crystal, case, functional, remark, isotropic ⁹¹Zr HFCC [MHz]
monoclinic ZrO₂, "defect pair of F in an interstitial position and H in an interstitial position (Fᵢ–Hᵢ), charge +1, spin 1/2, about C1 symmetry, nucleus: Zr with 7 O at 2.06 to 2.27 Å, 3.06 Å from the atom with the most spin", r²SCAN on HSE06 geometries, the isotropic part is numerically unsure by about 3 MHz; the isotropic part lacks core polarization; in a test radical the isotropic part was over 25% off the all-electron value, 3.41